DFT results

4H-SiC (space group P63mc), Mg_Si-Mg_Si complex, 4H polytype, charge +1, spin 5/2, on the hexagonal site of Si and the quasi-cubic site of Si, about Cs symmetry, nucleus: Si with 4 C at 1.84 to 1.88 Å, 3.89 Å from the atom with the most spin, mean of 2 alike by DD-PBE0 on HSE06 geometries (remark: the isotropic part lacks core polarization) → isotropic part of the ²⁹Si hyperfine tensor 9.29 MHz, silicon-29 dipolar hyperfine coupling constant (A∥ − A_iso)/2 -0.19 MHz